Calculated properties

According to r2SCAN on HSE06 geometries, an Ag substitutional on Hf (Ag_{Hf}) in monoclinic hafnium oxide (charge +2, spin 1/2, about C1 symmetry, nucleus: O with 1 Ag at 2.07 Å and 3 Hf at 2.17 to 2.36 Å, 2.71 Å from the atom with the most spin) has a quadrupole coupling eQVzz/h of ¹⁷O of -7.17 MHz and a net spin on the atom (in its Voronoi cell) of 0.029 electrons.